First-principles data

According to r2SCAN, a Zn atom (bonded to 4 O; 3.01 Å from the defect) at an O vacancy holding two H (charge 0; as one H on metal and a hydroxyl; the missing O was bonded to 3 In; nearest metals In at 2.0 Å, In at 2.1 Å, In at 2.3 Å, Zn at 3.0 Å and Zn at 3.2 Å) in glassy InGaZnO4 (remark: not checked against measurements; a learned potential made the glass; it may ionize in a larger cell; includes a lasting rearrangement of the glass; with the core hole its sign may differ) has an initial-state Zn 1s binding-energy shift (relative to its element's mean in the defect-free film) of -0.07 eV and an initial-state Zn 1s binding-energy shift (relative to the same atom without the defect) of -0.15 eV.